germanium ditelluride (GeTe2) (space group No. 140) by optB86b-vdW => computed band gap 0.00 eV; vs experimental value: GeTe2 (amorphous): optical gap = 0.85 eV (film, as-deposited by vacuum evaporation, Tauc plot)
Ba2AuSb (space group No. 225) by GGA-PBEsol => volume 33.6 Å³/atom
MgAs2O6 (space group No. 162), [11-20] axis strained uniaxially by -0.8% by HSE06 hybrid DFT => computed band gap 5.54 eV
Na8SeO3 (space group No. 221) by DFT-LDA => bulk modulus 45 GPa